Cl3La3O7Si2 (P21) by r2SCAN meta-GGA => largest ωLO among the polar modes 1089 cm⁻¹
RbY3F10 (rubidium yttrium fluoride) (Fm-3m) by r2SCAN meta-GGA => largest ωLO among the polar modes 543 cm⁻¹